r²SCAN predicts that tetragonal LaYFe2Si2 (P4mm) (remark: metallic, and in good metals electrons carry most of the heat) has a ratio of bulk to shear moduli (K/G) of 1.91, a longitudinal elastic wave velocity (v_l) of 4.71 km s⁻¹, a transverse speed of sound of 2.62 km s⁻¹, an average elastic wave velocity v_m of 2.91 km s⁻¹, a θ_D of 322 K and a κ_L,min of 0.76 W/m·K.